Calculated properties

| compound | symmetry | case | functional | remark | result |
|---|---|---|---|---|---|
| low-cristobalite SiO2 (101) facet carrying trimethylsilyloxy groups at 2.4/nm² and OH at 2.4/nm² | - | surface Si atom (bonded to O and 2 C, and to N of the adsorbate; 1.5 Å below the adsorbate-free surface's top heavy atom) beside reacted NH (turned into CH4N (with CH3 from the slab, on Si)), at a coverage of 0.61/nm² | PBEsol ΔSCF on r2SCAN+rVV10 geometries | its lab check passed, but had no case like this; one of several forms of this termination; other products may be lower | Si 2p3/2 binding energy (referenced to the vacuum level of the adsorbate-free surface, calibrated to one measured line) 106.18 eV; binding energy offset of the silicon 2p3/2 photoemission peak from the substrate's own peak -1.40 eV |
| amorphous In-Ga oxide (In:Ga = 2:1) | - | O atom (bonded to 3 In; 3.51 Å from the defect) at interstitial H (charge -1; as a hydroxyl; nearest metals In at 2.5 Å, Ga at 2.6 Å, In at 2.6 Å, In at 2.7 Å and In at 3.3 Å) | HSE06 on r2SCAN geometries | such values missed their lab check; a learned potential made the glass; metals trap two of the electrons, and in HSE06 such forms are almost never as stable as charge +1 | oxygen-17 quadrupolar coupling C_Q 4.54 MHz |
| a-Si3N4 slab carrying 4.3 F and 4.3 NH per nm² of surface | - | etch step (*N)SiF3 + HF(g) + H2O(g) → *NH + H2O(g) + SiF4(g) (HF breaking the last Si-N back bond, with H2O as the proton's relay; once the site has reacted with 2 HF), at the Si atom initially coordinated to three F at 1.57, 1.57 and 1.58 Å and one N at 1.68 Å, breaking the 1.68 Å bond, 1.16 nm² supercell | r2SCAN+rVV10 | its edge-sharing tetrahedra may be unusually reactive; one patch of a glass that a learned potential made; one site of one small amorphous model; the reference surface relaxed to a lower form; the surface is metastable, as it has a lower form | new N-H bond length in the product 1.01 Å |
| amorphous indium gallium oxide with an atomic In:Ga ratio of 1:1 | - | O atom (bonded to 1 In and 2 Ga at 1.79 to 2.09 Å), non-defective cell, melt-quench realization 7 | r2SCAN | such values missed their lab check; a learned potential made the glass | oxygen-17 quadrupolar coupling C_Q 4.86 MHz; quadrupolar asymmetry 0.21 |
| titanium (Ti) | P63/mmc | iron on a lattice site | PBEsol on r2SCAN geometries | not checked against measurements | solution energy of Fe relative to bulk Fe 0.49 eV |
| Hf at a Σ = 5 (001) twist boundary in bcc Mo | - | 1 solute atom per 0.99 nm² | r2SCAN | only its sign was checked against measurements | Rice-Wang strengthening energy per solute atom (positive = strengthening, negative = embrittling), solute in its most stable site on either fracture surface -0.33 eV; change in ideal work of separation per area, solute in its most stable free-surface site on either side -0.05 J/m² |
| zero-bias MIM junction of FE Hf0.5Zr0.5O2(001) (Pca2_1) with Mo(110) on both sides | - | 8 cation planes thick, ordered alloy, bcc Mo strained to fit the film, single domain, polarization counted from cubic fluorite, with In in place of all the outermost cations and 1/2 O removed for each outermost cation at its top interface, polarized toward the top interface, planes counted from the interface that the polarization points away from | r2SCAN+rVV10 | not checked against measurements; an interface reacted | average Bader charge of the cations in cation plane 1 2.46 e; average Bader charge of the cations in cation plane 2 2.67 e; average Bader charge of the cations in cation plane 3 2.67 e; average Bader charge of the cations in cation plane 4 2.67 e; average Bader charge of the cations in cation plane 5 2.67 e; average Bader charge of the cations in cation plane 6 2.67 e |
| amorphous phase of In-Ga-Zn-O with 2:1:3 cation stoichiometry | - | O atom (bonded to 1 In, 1 Ga and 2 Zn; 3.84 Å from the defect) at interstitial H (charge +1; as a hydroxyl; nearest metals In at 2.5 Å, In at 2.7 Å, In at 2.8 Å, Zn at 2.9 Å and Zn at 3.1 Å) | LAK on r2SCAN geometries | such values missed their lab check; a learned potential made the glass; the sign means little, as η is near 1 | oxygen-17 quadrupolar coupling C_Q -2.57 MHz |
| strontium-doped tetragonal ZrO2 (space group P42/nmc) with Sr on 6.25% of its cation sites and compensating vacancies on 3.12% of its O sites | - | ε_xx = ε_yy = -2% referred to the polar phase's (001) plane, this phase's own lowest-energy orientation, one SQS realization, Zr30Sr2O62 | PBEsol | the same calculation in r2SCAN+rVV10 missed its lab check | energy above the polar Pca2_1 film -17.5 meV per formula unit |
| monoclinic ZrO2 | P21/c | Ga on Zr's site next to Ti on Zr's site, charge 0, spin 1/2, about C1 symmetry, nucleus: O with 1 Ti at 1.96 Å and 1 Zr at 2.15 Å, with the most spin | r2SCAN on HSE06 geometries | a lower, rearranged state exists; in a test radical the isotropic part was over 25% off the all-electron value | a_iso(¹⁷O) -94.0 MHz; A_dip(¹⁷O) (A∥ = A_iso + 2A_dip) -116 MHz |
| amorphous indium zinc oxide with an atomic In:Zn ratio of 2:1 | - | O atom (bonded to 2 In and 2 Zn; 3.28 Å from the defect) at an O vacancy holding one H (charge +1; as H on metal; the missing O was bonded to 1 In and 2 Zn; nearest metals Zn at 1.9 Å, In at 1.9 Å, Zn at 2.4 Å, In at 3.4 Å and In at 3.5 Å) | HSE06 on r2SCAN geometries | such values missed their lab check; a learned potential made the glass | oxygen-17 quadrupolar coupling C_Q 5.84 MHz |
| amorphous indium zinc oxide with an atomic In:Zn ratio of 5:1 | - | O atom (bonded to 4 In; 3.11 Å from the defect) at interstitial H (charge -1; as a hydroxyl; nearest metals In at 2.5 Å, In at 2.5 Å, In at 2.6 Å, In at 2.9 Å and In at 2.9 Å) | LAK on r2SCAN geometries | such values missed their lab check; a learned potential made the glass; the structure isn't a minimum in HSE06; it may ionize in a larger cell; metals trap two of the electrons, and in HSE06 such forms are almost never as stable as charge +1; includes a lasting rearrangement of the glass | oxygen-17 quadrupolar coupling C_Q 2.24 MHz |
| elementary step RuCl4* + Zn* ⟶ RuCl3* + ZnCl* on Zn-precovered Ru(0001) at 15.7 Zn per nm² | - | A = 1.02 nm² | RPBE//rev-vdW-DF2 | the path's real top is probably higher; the barrier may be too low, as DFT didn't follow the whole path; only an estimate, as no saddle converged; the top lies below the separated reactants or products | reaction barrier referenced to the separately adsorbed reactants -0.19 eV |
| the reaction IrF2* → IrF* + F* on Ir(100) | - | - | RPBE//rev-vdW-DF2 | this method puts whole depositions too far uphill | reaction energy with each species adsorbed separately -0.55 eV |
| cubic ZnS (F-43m) with Ga on 6.25% of the Zn sites (1.6×10²¹ cm⁻³) | - | periodic array of neutral dopants, at the undoped r2SCAN lattice, no spin-orbit coupling | HSE06 on r2SCAN geometries | not checked against measurements | net magnetic moment per dopant 1 μB; μ(Ga) 0.31 μB; contribution of Ga's neighbours to the magnetic moment 0.36 μB |
| Cl/Si0.5Ge0.5(100)-(2×1) with two Cl per dimer, one on each atom | - | surface Si atom (bonded to Cl, Si and 2 Ge, and to N of the adsorbate; 1.7 Å below the adsorbate-free surface's top heavy atom) beside intact adsorbed Hf(NMe2)4, at a coverage of 0.82/nm² | HSE06 ΔSCF on r2SCAN+rVV10 geometries | its lab check passed, but had no case like this; one random arrangement of the alloy; at best metastable, as a reacted form is lower; less sure, as electrons probably drifted into a level that the hole pulls down | Si 2p3/2 binding energy (referenced to the vacuum level of the adsorbate-free surface, calibrated to one measured line) 106.73 eV; binding energy offset of the silicon 2p3/2 photoemission peak from the substrate's own peak 1.30 eV |
| ZnSe (F-43m) with Sb on 6.25% of the Se sites (1.4×10²¹ cm⁻³) | - | periodic array of neutral dopants, at the undoped r2SCAN lattice, no spin-orbit coupling | HSE06 on r2SCAN geometries | not checked against measurements; its carriers are neither clearly free nor bound; the valence band edge is ill-defined | doping-induced energy shift of the lowest VBM sublevel, minority spin -0.335 eV; minority-spin spectral weight of the lowest level of the split valence band edge 45 %; doping-induced valence-band-edge shift ΔE_v for the second-lowest split component (minority spin) 0.749 eV; spectral weight of the 2nd-lowest sublevel of the split VB edge for minority spin 51 % |
| thermal ALD of TiSi2 on Si/Ti-terminated C54-TiSi2(131) (axes a < b < c) from Ti(CH3)Cl3, then SiH3N(CH3)2 | - | doses: 10 Pa for 2 s then 100 Pa for 10 s, with 5 s purges | a mean-field microkinetic model on r2SCAN+rVV10//rev-vdW-DF2 (worse than guessing on published processes) | this model missed its lab check; growth from the precursor alone may be false; the model has no sink for the precursor's carbon, so any that stays limits growth; saturation is unsure, as dense layers rebuild the surface; no growth of TiSi2, with solid C favoured; that may be false, as this functional puts deposition too far uphill | net Si loading per cycle at T = 100 °C 0.00 atoms/nm²; net Ti loading per cycle at T = 100 °C 0.00 atoms/nm²; net Si loading per cycle at T = 300 °C 0.00 atoms/nm²; net Ti loading per cycle at T = 300 °C 0.00 atoms/nm²; net Si loading per cycle at T = 400 °C 0.00 atoms/nm²; net Ti loading per cycle at T = 400 °C 0.00 atoms/nm² |
| amorphous GeS2 | - | one HF molecule, at one cell's lowest site, centred 2.52 Å from the nearest atom of the undisturbed glass, closest contact H to S 1.92 Å | r2SCAN on r2SCAN+rVV10 geometries | not checked against measurements; a learned potential made the glass | binding energy of the dissolved species in the host (free gas as zero, negative if bound) -0.55 eV |
| trimolybdenum silicide (Mo3Si) | Pm-3n | vacancy-assisted germanium migration, occupying the Mo lattice site, associated with a missing Mo atom | r2SCAN | - | Q_Bader(Ge), lowest-energy state -0.13 e; magnetic moment of Ge in the lowest-energy state 0 μB; defect relaxation volume in the ground state -4.8 Å3; nearest germanium-molybdenum separation in the lowest-energy state 2.65 Å; nearest germanium-silicon separation in the lowest-energy state 2.66 Å |
| the reaction Al(CH3)2Cl* → Al(CH3)2* + Cl* on Al/Ni-terminated NiAl(110) precovered with 2.4 acac per nm² | - | 1.64 nm² cell, acac: acetylacetonate | harmonic transition-state theory on r2SCAN+rVV10//rev-vdW-DF2 | the same calculation in rev-vdW-DF2 missed its lab check on clean surfaces' barriers; the saddle has no imaginary mode on a rigid slab; may be too fast, as any rise to the separated fragments isn't counted | log10 of the rate constant of the forward reaction in s⁻¹ at 200 °C 12.5; log10 of the rate constant of the forward reaction in s⁻¹ at 300 °C 12.6; log10 of the rate constant of the forward reaction in s⁻¹ at 400 °C 12.6; log10 of the reactive sticking probability at 300 °C, assuming no blocking by the layer 0.0 |
| near-interfacial O_i defect in an a-HfO2/a-InGa3Zn2O8 stack | - | 6.3 Å into the amorphous InGa3Zn2O8 from interface 1, bonded to 1 Ga + 1 O at charge +1, bonded to 1 Ga + 1 In + 2 Zn at charge -2 | TASK | one site in one model; shallow levels aren't counted | most stable defect charge state with the Fermi energy at the amorphous InGa3Zn2O8 valence-band edge 1 e; q at E_F = E_CBM of amorphous InGa3Zn2O8 -2 e |
| monoclinic HfO2 | P21/c | S on O's site next to a vacancy of Hf, charge -1, spin 1/2, on the O site with 3 Hf at a mean 2.08 Å, about C1 symmetry, nucleus: Hf with 7 O at 1.98 to 2.24 Å, 3.82 Å from the atom with the most spin | HSE06 | this charge is never the stable one; the isotropic part lacks core polarization | principal component of A(¹⁷⁷Hf) with the smallest absolute value -0.39 MHz; intermediate-magnitude principal value of the ¹⁷⁷Hf hyperfine tensor -2.52 MHz; ¹⁷⁷Hf A-tensor eigenvalue of largest magnitude -2.88 MHz |
| bare Cu(111) | - | N atom (in NH2; bonded to 2 H, and to 2 Cu of the surface) of the adsorbed product of the step NH3 → NH2* + H* (NH3 dissociates at a bond to H), coverage 1.14 per nm² | RPBE ΔSCF on r2SCAN+rVV10 geometries | not checked against measurements; the product may have lower forms | shift in N 1s core ionisation energy (binding energy plus adsorbate-free surface work function) relative to nitrogen attached to 3 H in NH3 gas -3.33 eV |
| polar orthorhombic (Pca21) ZrO2 with N on 3.12% of the anion sites and Cl on 3.12% of the anion sites | - | stress-free, Zr32O60N2Cl2 cell, uniform polarization reversal with oxygen crossing the cation planes, through Pbcm | PBEsol | the same calculation in r2SCAN+rVV10 missed its lab check; real films switch at far lower fields | forward intrinsic coercive field (maximum-slope estimate from the switching path) 13.1 MV/cm; intrinsic coercive field from max. dE/dP along the path, backward switching 12.9 MV/cm |
| V_O–H complex near the o-HfO2(100)/a-SiO2 interface | - | in orthorhombic HfO2, 0.3 Å from interface 1 | HSE06 | one site in one model; the passivant doesn't stay bonded at the defect; its depth differs with its charge; not checked against measurements | energy released on binding a free H atom, with the defect in charge state +2 both before and after 0.82 eV; energy released on binding a free H atom, with the defect in charge state 0 both before and after 1.61 eV; binding energy (positive if bound) relative to a free H atom (Fermi level at the VBM of orthorhombic HfO2) 5.84 eV; binding energy (positive if bound) relative to a free H atom (Fermi level at mid-gap of orthorhombic HfO2) 2.82 eV |
| adsorbed HCN on the Al/Cu-terminated (001) facet of the η2 phase of CuAl (lattice parameters a > c > b) | - | - | rev-vdW-DF2 | this method missed its lab check on binding energies | free energy of adsorption with harmonic vibrational contributions at 200 °C and 10 Pa -0.19 eV; free energy of adsorption with harmonic vibrational contributions at 300 °C and 10 Pa 0.06 eV; free energy of adsorption with harmonic vibrational contributions at 400 °C and 10 Pa 0.30 eV |
| the aqueous oxidation of the Si-Si bond of Si(OH)3-SiH2CH3 (a cluster model of carbon-doped silicon) by H2O2 | - | 3 further explicit waters, etchant at 1 mol/L, multistep oxidation | B3LYP-D4/C-PCM | this method missed its lab check | G(top) − G(bottom) at 25 °C for the two points that set the ωB97M-V barrier 92.4 kJ mol⁻¹ |
| hydroxylated α-Al2O3(0001) surface with 15.3 bridging OH groups per nm² | - | ordered monolayer of the aminosilane C15H36N2Si (O-H* + R-SiMe2(NMe2) → O-SiMe2R* + HNMe2, R = 11-aminoundecyl), areal density 3.41 nm⁻², 2-molecule supercell | optB88-vdW on rev-vdW-DF2 geometries | this kind of calculation missed its lab check; such changes were mostly too negative | ΔΦ (vacuum level shift, no band bending) 0.63 eV |
| rock-salt magnesium oxide | - | complex of a substitutional gallium impurity at the magnesium site and a missing magnesium atom, charge +1, spin 1, about C2v symmetry, nucleus: O with 6 Mg at 2.08 to 2.14 Å, 2.95 Å from the atom with the most spin, mean of 4 alike | HSE06 | - | a_iso(¹⁷O) -0.98 MHz; A_dip(¹⁷O) (A∥ = A_iso + 2A_dip) -2.36 MHz; quadrupolar coupling constant χ of oxygen-17 -0.65 MHz; η_EFG 0.63; spin-up minus spin-down electron count in the atom's Voronoi cell 0.025 electrons; integrated p spin density inside the atomic PAW sphere 0.023 electrons |
| amorphous In-Ga oxide (In:Ga = 1:5) | - | O atom (bonded to 3 Ga; 3.16 Å from the defect) at an O vacancy (charge 0; the missing O was bonded to 3 Ga; nearest metals Ga at 1.5 Å, Ga at 1.5 Å, Ga at 3.4 Å, Ga at 3.7 Å and Ga at 3.7 Å) | LAK on r2SCAN geometries | such values missed their lab check; a learned potential made the glass; includes a lasting rearrangement of the glass | oxygen-17 quadrupolar coupling C_Q 6.24 MHz |
| boron nitride (BN) | F-43m | complex of a substitutional beryllium impurity at the boron site and a substitutional carbon impurity at the boron site, lowest formation energy configuration for each q | HSE06 | the pair may not be bound; a charge isn't stable at this strain; not checked against measurements | hydrostatic strain-induced shift in formation energy for charge state q = -2 at ΔV/V = -1.5%, with E_F at the valence band maximum 248 meV; E_f(ε) − E_f(0) for charge state q = -2 with E_F at the VBM, biaxial strain ε = -2% in the (001) plane, most favorable orientation 159 meV; E_f(ε) − E_f(0) for charge state q = -2 with E_F at the VBM, biaxial strain ε = +2% in the (001) plane, most favorable orientation -989 meV |